With DFT-HSE06, we obtain for a (100)-oriented surface of CaZnAl (Imm2) (d_slab = 9.0 Å) a calculated band gap of 0.00 eV. With HSE03, we obtain for the (100) surface of ZrS (P4/nmm) (5.4 Å film) (remark: doubtful: it includes the strain energy of another functional's geometry) a surface energy γ of 1.38 J m⁻². With DFT-r2SCAN, we obtain for a neutral oxygen interstitial in Y2C electride (simulation box of 36 atoms) a D(E) averaged from about 0.4 eV below to about 0.4 eV above E_F of 0.632 states/eV per atom. With r²SCAN+rVV10+SOC, we obtain for tellurium substituting for arsenic (site 5 of 6) in Ga4PAs3 (Pm) (1/12 substitution) (remark: doubtful: it includes the strain energy of another functional's geometry) a substitution energy E_sub of 1.42 eV. Calculations on a neutral boron interstitial in Hf5TiC6 (P-3m1) (simulation box of 36 atoms) with DFT-r2SCAN yield a D(E) averaged from about 0.4 eV below to about 0.4 eV above E_F of 0.182 states/eV per atom. With DFT-PBEsol, we obtain for a neutral nitrogen interstitial in CoAl5 (P3m1) (48-atom simulation cell, Co-rich chemical potentials) an E_form of -0.65 eV. Calculations on a (110)-oriented surface of MgZrNi2Bi2 (I-42d) (d_slab = 4.4 Å) with DFT-r2SCAN yield an ionization energy of 4.00 eV. With r²SCAN+D3(BJ)+SOC, we obtain for hafnium substituting for yttrium (15-fold site) in Y5As3 (P6_3/mcm) (1/20 substitution) (remark: doubtful: it includes the strain energy of another functional's geometry) a substitution energy E_sub of 1.27 eV. With PET-OMat-S (machine-learned potential), we obtain for SnGe2Te6 (C2/c) an atomic volume of 33.7 Å³ per atom. Calculations on MnFe2PtNi4 (Amm2) with DFT-PBEsol yield a formation energy referenced to the Cmmm phases of Mn3PtNi4 and Fe3PtNi4 of 5.559 meV per atom, a ν_H of 0.298, a v_L (polycrystal) of 5.622 km s⁻¹, a polycrystalline shear wave velocity of 3.016 km s⁻¹ and a Debye temperature from elastic constants of 444.1 K. With DFT (LDA), we obtain for a (010)-oriented surface of BaCaCdPAs (Cmc2_1) (d_slab = 8.6 Å) an ionization energy of 2.61 eV. Calculations on nickel substituting for silicon in ScZr4TiSi4 (P4/m) (1/16 substitution) with DFT-r2SCAN yield a unit-cell parameter a of 6.983 angstrom, a cell length c of 3.731 angstrom, an average distance from the dopant site to its 9 nearest neighbors of 2.726 angstrom and a ΔV_atom/V_atom of -0.300 %.